DFT results

[HSE06 ΔSCF on r2SCAN+rVV10 geometries] dehydrated a-SiO₂ (strained, exposed Si sites, 1.4 free OH nm⁻²), C atom (bonded to 3 F and C) of intact adsorbed CF3COOH, adsorption density 0.69 nm⁻² (remark: its lab check passed, but had no case like this; one small patch, and a learned potential made the glass; the surface is metastable, as it has a lower form; at best metastable, as a reacted form is lower; less sure, as electrons probably drifted into a level that the hole pulls down): EB(C 1s) (adsorbate-free surface E_vac = 0, calibrated to one experimental line) = 300.15 eV